r2SCAN run on Sn2S3Se in Ima2, No. 46, -1% biaxial strain in the (001) plane finished: largest S–ligand distance in the first coordination shell = 2.594 Å, lattice strain perpendicular to the (001) planes = 0.515 %
r²SCAN+D3(BJ) run on Sn2HfS5Se in Cm, No. 8, -1.5% uniaxial strain along [001] finished: largest S–ligand distance in the first coordination shell = 2.624 Å, mean transverse normal strain = 0.414 %
HSE06 run on Ag6AsPS8 in Pm, No. 6, -0.8% uniaxial strain along [100] finished: largest S–ligand distance in the first coordination shell = 2.591 Å, mean transverse normal strain = 0.260 %
r2SCAN run on cadmium mercury zinc sulfide CdHgZn2S4 in Cm, No. 8, +1.5% uniaxial strain along [010] finished: largest S–ligand distance in the first coordination shell = 2.553 Å, mean transverse normal strain = -0.485 %
r²SCAN+D3(BJ) run on InGaS3 in Cmc21, -2% uniaxial strain along [100] finished: largest S–ligand distance in the first coordination shell = 2.658 Å, mean transverse normal strain = 0.642 %
r2SCAN run on Mg2OS in Pmmn, No. 59, at 4 GPa finished: largest S–ligand distance in the first coordination shell = 2.752 Å, relative volume change = -3.619 %
r²SCAN+D3(BJ) run on TiTeSe2S2 in P-1, No. 2 finished: largest S–ligand distance in the first coordination shell = 2.634 Å
r2SCAN run on Mg2Cd2STe3 in Cm, -3.6% biaxial strain in the (001) plane finished: largest S–ligand distance in the first coordination shell = 2.587 Å, lattice strain perpendicular to the (001) planes = 4.323 %